We ran r2SCAN ΔSCF on r2SCAN+rVV10 geometries on a surface Al atom (bonded to 4 O, and to Cl of the adsorbate; 1.0 Å below the adsorbate-free surface's top heavy atom) beside intact adsorbed BCl3 on clean a-Al2O3 slab (at a coverage of 0.90/nm²) (remark: its lab check passed, but had no case like this; one small patch, and a learned potential made the glass; its calibration, in a metal, may not carry over; at best metastable, as a reacted form is lower; a bond of the surface opens) and found that its E_B(Al 2p3/2) (adsorbate-free surface E_vac = 0, calibrated to one experimental line) is 80.94 eV.